Calculated properties

[r2SCAN+rVV10 on rescaled r2SCAN geometries] Au (Fm3̄m), Bᵢ, p(B₂H₆) = p(H₂) = 1 bar, assuming no compound formation (remark: the same calculation in r2SCAN missed its lab check on heats of solution): base-10 logarithm of the solid solubility of boron at 100 °C in atoms per matrix atom = -17.7, base-10 logarithm of the solid solubility of boron at 400 °C in atoms per matrix atom = -7.4, base-10 logarithm of the solid solubility of boron at 800 °C in atoms per matrix atom = -2.5
[PBEsol on rescaled RPBE geometries] Fe (Im3̄m), Bᵢ, FM, p(B₂H₆) = p(H₂) = 1 bar, compound formation neglected (remark: the same calculation in RPBE missed its lab check on heats of solution): base-10 logarithm of the solid solubility of boron at 100 °C in atoms per matrix atom = -6.8